Sr2ThLi2S5 (strontium thorium lithium sulfide) (C2/m) was studied in HSE06, where its volume per atom equals 23 Å³ per atom.
Mg3ZnO4 (P4/nmm) was studied in r2SCAN, where its volume per atom equals 9 Å³ per atom.
Within r2SCAN+SOC, the La-Pd-Ga-Al compound LaPdGa2Al4 (P4/mmm) is found to have a volume per atom of 19 Å³ per atom.
Within LDA, ZrCu2Ge2 (I4/mmm) is found to have a volume per atom of 15 Å³ per atom.
La4C3 (I-43d) was studied in PBEsol, where its volume per atom equals 20 Å³ per atom.
Within r2SCAN, Cu2SiS3 (Imm2) ((010) in-plane biaxial strain of -0.75%) is found to have a volume per atom of 17 Å³ per atom.
Within optB88-vdW, the Rh-Ir-Al compound Rh2IrAl3 (P4/mmm) is found to have a volume per atom of 14 Å³ per atom.
Within HSE06, calcium peroxide (CaO2) (Pna2_1) is found to have a volume per atom of 12 Å³ per atom.
ZnCdO2 (P4/mmm) (+2.4% uniaxial strain along [001]) was studied in HSE06, where its volume per atom equals 12 Å³ per atom.
In7AlSb8 (R3m) was studied in PET-MAD-S 1.6+D3(BJ) (machine-learned potential), where its volume per atom equals 34 Å³ per atom.
In3Al2P5 (indium aluminum phosphide) (I-4m2) ((001) in-plane biaxial strain of -1%) was studied in GFN1-xTB (tight binding), where its volume per atom equals 24 Å³ per atom.
Within PBEsol, the Ti-Mo-Pt compound TiMo2Pt (P4_2/mmc) is found to have a volume per atom of 15 Å³ per atom.
potassium hydrosulfide (KHS) (P2_1/m) was studied in vdW-DF3-opt1, where its volume per atom equals 22 Å³ per atom.
Within r2SCAN, the Ta-Ru-Ir-Co compound TaRuIrCo (Pmmm) is found to have a volume per atom of 14 Å³ per atom.
Ga5AlP4As2 (P3m1) was studied in PET-MAD-S 1.6 (machine-learned potential), where its volume per atom equals 21 Å³ per atom.
Within r2SCAN+SOC, Rb2NbCl6 (Fm-3m) is found to have a volume per atom of 28 Å³ per atom.